First-principles data

crystal, symmetry, case, method, remark, result
Cu6Hg3As4S12, R3, "Er_Hg, growth conditions giving the lowest defect formation energy", r²SCAN with HSE06 band edges, further charges may be stable, formation energy for E_F in the middle of the band gap 1.64 eV
Te4O9, R-3, "S on O's site, site 18f at 0.03 0.18 0.9, in equilibrium with the phases into which the crystal would decompose", r²SCAN+rVV10 with HSE06 band edges, further charges may be stable, formation energy for E_F in the middle of the band gap 5.52 eV
low-temperature La2WO6, -, "W_La, Wyckoff position 4a (0.07, 0.08, 0.92)", HSE, -, transition level ε(+3/0) measured from the VBM 3.41 eV; transition level ε(+3/0) measured down from the CBM 1.33 eV; transition level ε(−2/−3) measured from the VBM 4.10 eV; transition level ε(−2/−3) measured down from the CBM 0.65 eV
Na2Mg(CO3)2, R-3, "(01-12) surface, ending in O over Na", r²SCAN, -, "shift of the outer O atoms toward the vacuum, relative to the slab midplane 0.09 Å"
MgZn4O5, P3m1, "Li_Zn, under growth conditions most conducive to the defect, on the 1a site at (0, 0, 0.4)", r²SCAN with HSE06 band edges, further charges may be stable, formation energy for E_F in the middle of the band gap 0.64 eV
Dy2Ni3B6, Cmmm, "(221) surface plane, terminated by 2 B over B", r²SCAN, -, average surface stress (f_xx + f_yy)/2 (positive in tension) 2.0 N/m
Ba2NdSbO6, R-3, Nd_Ba, DD-RSH-CAM, 4f levels left out, transition level ε(+1/−1) measured from the VBM 5.31 eV; transition level ε(+1/−1) measured down from the CBM 1.83 eV
MgScGaO4, Imma, "V_O, Wyckoff site 8h, x = 0, y = 0.01, z = 0.25", r²SCAN with HSE06 band edges, further charges may be stable, "0–0 transition energy for hole capture starting from charge state +1 2.89 eV; Franck–Condon relaxation energy on hole trapping by the +1 charge state 1.71 eV; average vibrational quantum for hole capture by a center of charge +1 43 meV; Huang–Rhys factor (lower bound) for hole capture in the +1 charge state 39.8; ΔE_b (classical, nonradiative hole capture, q = +1) 0.20 eV; PL band maximum ħω_max for radiative capture of a VBM hole in charge state +1 1.18 eV"
lithium calcium germanate, I-42m, "(001) surface plane, terminated by half a plane of Li over 2 O, from the bulk band edges", HSE, -, ionization potential 6.2 eV
K3NaTh2O6, C2/c, self-trapped electron polaron, r²SCAN, no self-trapped carrier was found, E_ST 0.00 eV
BaMgBiF, P4/nmm, "(101) surface plane, terminated by Bi over MgF", r²SCAN+rVV10, -, E_surf 0.7 J/m^2
monoclinic zirconium dioxide, P21/c, Au_Zr, DD-RSH-CAM, -, "0–0 transition energy for hole capture starting from charge state -2 3.63 eV; Franck–Condon relaxation energy on hole trapping by the -2 charge state 1.36 eV; average vibrational quantum for hole capture by a center of charge -2 65 meV; Huang–Rhys factor (lower bound) for hole capture in the -2 charge state 20.8; ΔE_b (classical, nonradiative hole capture, q = -2) 0.95 eV; PL band maximum ħω_max for radiative capture of a VBM hole in charge state -2 2.27 eV"
CaPt2O4, P42/mmc, "(110) surface plane, terminated by half a plane of CaO2 over Pt and 2 O", r²SCAN, -, WF 4.4 eV
InSiO3, P-31m, -, r²SCAN, -, formation enthalpy -2.4 eV per atom
Sr4Cu2Fe3O8Se2, I4/mmm, "(101) surface plane, terminated by Fe2O2 over 2 O, Fe2O2 and 2 O", r²SCAN, -, WF 5.3 eV
K2Nd(NO3)5·2H2O, Fdd2, "(110) surface plane, terminated by O (out of O3H) over O, NO (out of NO2), half a plane of N, O (out of NO2), OH, O2H, K, NO2, O2H (out of O3H) and O2H", r²SCAN, -, E_surf 0.2 J/m^2
LaTi2Al20, Fd-3m, "(100) surface plane, terminated by 4 Al over Al and, on the other side, terminated by 2 Al over LaAl4", r²SCAN, -, surface energy γ̄ (mean of top and bottom surfaces) 1.29 J/m^2; mean surface stress (f_xx + f_yy)/2 (tension positive) 2.1 N/m
WC-type molybdenum phosphide, -, dilute Ag impurity, r²SCAN, it replaces Mo, ΔH_soln (at solute saturation) 2.25 eV; solute misfit volume 6.4 Å³ per solute atom; E_bind of the solute with its most strongly bound neighboring vacancy 0.44 eV
magnesium tetraphosphide, P21/c, "(001) surface plane, terminated by half a plane of P over Mg, from the bulk band edges", r²SCAN, -, ionization potential 4.8 eV
D019 Fe3Sn, P63/mmc, dilute Si impurity, r²SCAN, it replaces Sn, ΔH_soln (at solute saturation) 0.68 eV; solute misfit volume -8.9 Å³ per solute atom; impurity magnetic moment -0.1 μ_B
TlNpBr4, C2/c, -, r²SCAN+rVV10, -, electron affinity E_EA of the free-standing monolayer 3.87 eV; monolayer total magnetic moment 4 μB per formula unit; vertical distance between the top and bottom atoms of a layer 3.22 Å; interlayer spacing in the crystal 5.74 Å; minimum interlayer atom–atom distance 3.68 Å
BaTiO3, Amm2, Nb on Ti's site, r²SCAN with HSE06 band edges, "further charges may be stable; By its imaginary polar vibration the perfect crystal would distort at 0 K, and these numbers are for the undistorted form", no. of unpaired electrons for defect charge +1 0.00; no. of unpaired electrons for defect charge 0 1
barium digermanide, Pnma, "(101) surface plane, terminated by 2 Ge over Ba", r²SCAN, -, occupied surface-state level above the bulk VBM 0.29 eV; average surface stress (f_xx + f_yy)/2 (positive in tension) 0.3 N/m
FeCoGe4, Cmmm, "(111) surface plane, terminated by 2 Ge over FeCo", r²SCAN, -, μ_loc (topmost Co atoms) 0.14 μ_B; μ_loc (topmost Fe atoms) 1.56 μ_B
Li2MgSi, P-43m, "V_Li, under growth conditions most conducive to the defect, on the 1a site at (0, 0, 0)", r²SCAN with HSE06 band edges, "Its formation energy is below zero at every Fermi level, so either the crystal takes up this defect in bulk, or a competing phase that would limit it isn't listed", formation energy for E_F in the middle of the band gap -0.62 eV
EuSn3, Pm-3m, "(111) surface plane, terminated by EuSn3 over EuSn3", r²SCAN, -, E_surf 0.5 J/m^2
BiInTeS2, P21/m, Sn_Bi, r²SCAN+rVV10 with HSE06 band edges, further charges may be stable, transition level ε(+1/−1) measured from the VBM 0.69 eV; transition level ε(+1/−1) measured down from the CBM 0.92 eV
monoclinic hafnia, P21/c, (N_i–H_i) defect complex, r²SCAN, H_i–N_i can rearrange into a lower defect, metastable transition level ε(+2/+1) measured from the VBM 1.45 eV; metastable transition level ε(+1/0) measured from the VBM 1.07 eV; metastable transition level ε(0/−1) measured from the VBM 2.90 eV
C6H6CuN8O4, P21/c, "(10-1) surface, ending in OH over N, from the bulk band edges", HSE, -, ionization potential 7.3 eV
Sr2YAlTe5, Cmc21, "La on Sr's site, site 4a at 0 0.12 0", HSE, further charges may be stable, transition level ε(+1/0) measured from the VBM 1.73 eV; transition level ε(+1/0) measured down from the CBM 0.03 eV
C12H16AgBF4N4O2, P-4, "(001) surface, ending in 2 H over 2 H, 2 C, 2 H (out of H2N2), C2O, 2 H, 2 C, 2 N (out of H2N2), 2 F and AgB", r²SCAN+rVV10, -, cleavage energy 38.2 meV Å⁻²; average surface stress (f_xx + f_yy)/2 (positive in tension) -0.1 N/m
silver metaphosphate, P21/c, "N_O, Wyck. 4e, frac. coords 0.43 0.63 0.29, defect's lowest-energy growth limit", r²SCAN with HSE06 band edges, further charges may be stable, formation energy for E_F in the middle of the band gap 2.15 eV